Computed values

DFT-HSE06 gives orthorhombic W₂B₃ in Imm2, no. 44 an electronic density of states near the Fermi level (within about 0.2 eV) of 0.213 states/eV per atom.
DFT-PBEsol predicts that trigonal CuNiSb₂ in P3̄m1, no. 164 has an electronic density of states near the Fermi level (within about 0.2 eV) of 0.379 states/eV per atom, a mean Fermi velocity ⟨v_F⟩ of 7.404 10⁵ m/s, a direction-averaged Drude plasma frequency of 6.315 eV, an in-plane Drude plasma frequency of 6.755 eV, an ω_p ∥ c of 5.327 eV and a ρ_0λ averaged over transport directions of 11.08 10⁻¹⁶ Ω m².